Computed values

DFT (PBEsol) predicts that Li2MgCd [P63/mmc] has a density of 3.010 g/cm³, a mean distance to the nearest neighbour of 2.746 Å, a lattice constant a of 4.833 Å, a lattice constant c of 8.214 Å and a mean distance from the Cd site to its 11 nearest neighbours of 2.954 Å.
DFT (PBEsol) gives ZrPtCo5Ge6 [Cmm2] a density of 9.745 g/cm³, a mean distance to the nearest neighbour of 2.429 Å, a lattice constant a of 5.043 Å, a lattice constant b of 8.849 Å, a lattice constant c of 7.765 Å and a mean distance from the Pt site to its 10 nearest neighbours of 2.556 Å.
PBE+D3(BJ) predicts that PbMgSe2 [P-6m2] has a density of 4.943 g/cm³, a mean distance to the nearest neighbour of 2.650 Å, a lattice constant a of 4.245 Å, a lattice constant c of 16.77 Å and a mean distance from the Mg site to its 3 nearest neighbours of 2.488 Å.
PBE+D3(BJ) predicts that As5P3O12 [P1] has a density of 3.653 g/cm³, a mean distance to the nearest neighbour of 1.712 Å, a lattice constant a of 4.527 Å, a lattice constant b of 5.197 Å and a lattice constant c of 12.79 Å.